| Compound | Symmetry | Case | Functional | Remark | Spin-up minus spin-down electron count in the atom's Voronoi cell [electrons] |
|---|---|---|---|---|---|
| monoclinic HfO2 | P21/c | Al on Hf's site next to La on Hf's site, charge -1, spin 1/2, about C1 symmetry, nucleus: La with 8 O at 2.23 to 3.26 Å, part of the defect, 2.47 Å from the atom with the most spin | DD-PBE0 on HSE06 geometries | this charge is never the stable one | 0.014 |